Calculated properties

conversion of surface-bound cyclo[C(CHCH2)CCCHCH] to cyclo[C(CHCH)CCCHCH] by O adatoms, with OH* as co-product, on Ru(10-15) by harmonic transition-state theory on rev-vdW-DF2 (remark: this method missed its lab check on barriers) => log10 of the forward rate constant in site⁻¹ s⁻¹ at 200 °C and unit coverages -0.1, log10 of the forward rate constant in site⁻¹ s⁻¹ at 300 °C and unit coverages 2.1, log10 of the forward rate constant in site⁻¹ s⁻¹ at 400 °C and unit coverages 3.6, log10 of the reverse rate coefficient in s⁻¹ per surface site at 300 °C, for unit coverages of the reacting species 3.4
step in which adsorbed MoO2(C2H5)Cl and adsorbed H react to give adsorbed MoO2Cl and adsorbed C2H6 on Mo(110) by harmonic transition-state theory on rev-vdW-DF2 (remark: this method missed its lab check on barriers; further bonds break past the saddle) => log10 of the forward rate constant in site⁻¹ s⁻¹ at 200 °C and unit coverages 0.2, log10 of the forward rate constant in site⁻¹ s⁻¹ at 300 °C and unit coverages 2.6, log10 of the forward rate constant in site⁻¹ s⁻¹ at 400 °C and unit coverages 4.2, log10 of the reverse rate coefficient in s⁻¹ per surface site at 300 °C, for unit coverages of the reacting species 5.1